{"compound": "NiAgAl3", "space_group": "P3m1, trigonal", "system": "neutral Ag monovacancy (V_Ag), 45-atom cell, from the pure elements", "method": "DFT (LDA)", "remark": "doubtful: it includes the strain energy of another functional's geometry", "defect formation energy [eV]": 0.94}